Computed values

r²SCAN+SOC gives W5Mo2C7 (space group Cm) (remark: doubtful: it includes the strain energy of another functional's geometry) a formation energy from the elements of -0.21 eV atom⁻¹.

PBEsol predicts that Sn4Ge9Si3 (space group P3m1) has a formation energy from the elements of 0.08 eV atom⁻¹.

TPSS gives PbCdI₄ (space group P4/mmm, tetragonal) (remark: doubtful: it includes the strain energy of another functional's geometry) a formation energy from the elements of -0.47 eV atom⁻¹.

PBE+D3(BJ) predicts that Al₃PAs₂ (space group P3m1, trigonal) has a formation energy from the elements of -0.46 eV atom⁻¹.

PET-OMat-S (machine-learned potential) gives ordered In₀.₅Ga₀.₅P₀.₅As₀.₅ (space group R3m, rhombohedral) a formation energy from the elements of -0.29 eV atom⁻¹.

PET-OMAD-S (machine-learned potential) gives ordered Zr₀.₅Ti₀.₅WSi₂ (space group Pmm2, orthorhombic) a formation energy from the elements of -0.33 eV atom⁻¹.

r²SCAN predicts that LaTiO₃ (space group P3m1, trigonal) has a formation energy from the elements of -3.13 eV atom⁻¹.

rVV10 predicts that ordered SnCd₃Se₂.₅Te₁.₅ (space group Pm, monoclinic) has a formation energy from the elements of -0.40 eV atom⁻¹.